Computed values

At the r2SCAN level, hafnium titanium nitride (HfTi5N4) (space group No. 12) shows a spectral reflectance R(λ) at 450 nm of 49 %, a spectral reflectance R(λ) at 550 nm of 54 %, a spectral reflectance R(λ) at 633 nm of 57 % and a spectral reflectance R(λ) at 650 nm of 58 %. According to r2SCAN, Au2InGa2 (space group P63/mmc) has a spectral reflectance R(λ) at 450 nm of 76 %, a spectral reflectance R(λ) at 550 nm of 73 %, a spectral reflectance R(λ) at 633 nm of 68 % and a spectral reflectance R(λ) at 650 nm of 67 %. At the r²SCAN+rVV10 level, La4AsTeSe2 (space group No. 10) shows a spectral reflectance R(λ) at 450 nm of 22 %, a spectral reflectance R(λ) at 550 nm of 19 %, a spectral reflectance R(λ) at 633 nm of 11 % and a spectral reflectance R(λ) at 650 nm of 10 %. According to r2SCAN, zirconium zinc aluminum carbide (Zr4ZnAlC2) (space group No. 187) has a spectral reflectance R(λ) at 450 nm of 42 %, a spectral reflectance R(λ) at 550 nm of 36 %, a spectral reflectance R(λ) at 633 nm of 41 % and a spectral reflectance R(λ) at 650 nm of 43 %. At the r2SCAN level, the Sc-Nb-Ru compound ScNb5Ru6 (space group No. 10) shows a spectral reflectance R(λ) at 450 nm of 59 %, a spectral reflectance R(λ) at 550 nm of 58 %, a spectral reflectance R(λ) at 633 nm of 55 % and a spectral reflectance R(λ) at 650 nm of 55 %. At the r2SCAN level, the Ca-La-Pd compound Ca3La3Pd4 (space group No. 38) shows a spectral reflectance R(λ) at 450 nm of 44 %, a spectral reflectance R(λ) at 550 nm of 53 %, a spectral reflectance R(λ) at 633 nm of 55 % and a spectral reflectance R(λ) at 650 nm of 55 %. According to r2SCAN, Y2Sc2Si2N (space group No. 139) has a spectral reflectance R(λ) at 450 nm of 37 %, a spectral reflectance R(λ) at 550 nm of 47 %, a spectral reflectance R(λ) at 633 nm of 48 % and a spectral reflectance R(λ) at 650 nm of 48 %. At the r2SCAN level, RhPdIn2 (space group P4/mmm) shows a spectral reflectance R(λ) at 450 nm of 39 %, a spectral reflectance R(λ) at 550 nm of 39 %, a spectral reflectance R(λ) at 633 nm of 48 % and a spectral reflectance R(λ) at 650 nm of 50 %. According to r2SCAN, Y4TeSe2S (space group No. 10) has a spectral reflectance R(λ) at 450 nm of 22 %, a spectral reflectance R(λ) at 550 nm of 50 %, a spectral reflectance R(λ) at 633 nm of 61 % and a spectral reflectance R(λ) at 650 nm of 63 %. At the r2SCAN level, the Sr-Ni-Rh-Zn compound Sr2NiRhZn6 (space group No. 225) shows a spectral reflectance R(λ) at 450 nm of 47 %, a spectral reflectance R(λ) at 550 nm of 36 %, a spectral reflectance R(λ) at 633 nm of 37 % and a spectral reflectance R(λ) at 650 nm of 38 %. According to r2SCAN, La2Mg3Ag4 (space group Cmce) has a spectral reflectance R(λ) at 450 nm of 59 %, a spectral reflectance R(λ) at 550 nm of 66 %, a spectral reflectance R(λ) at 633 nm of 70 % and a spectral reflectance R(λ) at 650 nm of 70 %. According to r2SCAN, the V-W-Ru compound V3WRu2 (space group No. 65) has a spectral reflectance R(λ) at 450 nm of 62 %, a spectral reflectance R(λ) at 550 nm of 62 %, a spectral reflectance R(λ) at 633 nm of 60 % and a spectral reflectance R(λ) at 650 nm of 60 %. At the r²SCAN+rVV10 level, Ag4SbSe4 (space group C2/m) shows a spectral reflectance R(λ) at 450 nm of 43 %, a spectral reflectance R(λ) at 550 nm of 41 %, a spectral reflectance R(λ) at 633 nm of 38 % and a spectral reflectance R(λ) at 650 nm of 37 %. According to r2SCAN, AuCr4S8 (space group F-43m) has a spectral reflectance R(λ) at 450 nm of 35 %, a spectral reflectance R(λ) at 550 nm of 29 %, a spectral reflectance R(λ) at 633 nm of 24 % and a spectral reflectance R(λ) at 650 nm of 22 %. According to r²SCAN+rVV10, Ba2In2As2P (space group No. 12) has a spectral reflectance R(λ) at 450 nm of 37 %, a spectral reflectance R(λ) at 550 nm of 33 %, a spectral reflectance R(λ) at 633 nm of 31 % and a spectral reflectance R(λ) at 650 nm of 30 %. According to r²SCAN+rVV10, strontium gold antimonide (SrAu3Sb) (space group No. 63) has a spectral reflectance R(λ) at 450 nm of 52 %, a spectral reflectance R(λ) at 550 nm of 52 %, a spectral reflectance R(λ) at 633 nm of 62 % and a spectral reflectance R(λ) at 650 nm of 62 %. According to r2SCAN, BaIrAgIn2 (space group P4/mmm) has a spectral reflectance R(λ) at 450 nm of 46 %, a spectral reflectance R(λ) at 550 nm of 42 %, a spectral reflectance R(λ) at 633 nm of 40 % and a spectral reflectance R(λ) at 650 nm of 39 %. According to r2SCAN, the Mg-Ti-Ni-Zn compound MgTiNiZn (space group No. 216) has a spectral reflectance R(λ) at 450 nm of 50 %, a spectral reflectance R(λ) at 550 nm of 51 %, a spectral reflectance R(λ) at 633 nm of 50 % and a spectral reflectance R(λ) at 650 nm of 51 %. At the r2SCAN level, Hf2Ni9Ge (space group P4/mmm) shows a spectral reflectance R(λ) at 450 nm of 55 %, a spectral reflectance R(λ) at 550 nm of 60 %, a spectral reflectance R(λ) at 633 nm of 64 % and a spectral reflectance R(λ) at 650 nm of 65 %. According to r2SCAN, the Mn-Pd compound MnPd3 (space group No. 139) has a spectral reflectance R(λ) at 450 nm of 62 %, a spectral reflectance R(λ) at 550 nm of 60 %, a spectral reflectance R(λ) at 633 nm of 59 % and a spectral reflectance R(λ) at 650 nm of 59 %. At the r2SCAN level, the Ca-Ag-Al compound Ca3AgAl8 (space group No. 160) shows a spectral reflectance R(λ) at 450 nm of 64 %, a spectral reflectance R(λ) at 550 nm of 61 %, a spectral reflectance R(λ) at 633 nm of 65 % and a spectral reflectance R(λ) at 650 nm of 66 %. According to r²SCAN+rVV10, LaSbOTe2 (space group No. 129) has a spectral reflectance R(λ) at 450 nm of 41 %, a spectral reflectance R(λ) at 550 nm of 50 %, a spectral reflectance R(λ) at 633 nm of 53 % and a spectral reflectance R(λ) at 650 nm of 52 %. At the r2SCAN level, yttrium cobalt ruthenium carbide (YCoRu2C) (space group No. 123) shows a spectral reflectance R(λ) at 450 nm of 49 %, a spectral reflectance R(λ) at 550 nm of 50 %, a spectral reflectance R(λ) at 633 nm of 50 % and a spectral reflectance R(λ) at 650 nm of 50 %. According to r2SCAN, Sc2ZrPd4Ge4 (space group Immm) has a spectral reflectance R(λ) at 450 nm of 48 %, a spectral reflectance R(λ) at 550 nm of 49 %, a spectral reflectance R(λ) at 633 nm of 50 % and a spectral reflectance R(λ) at 650 nm of 50 %.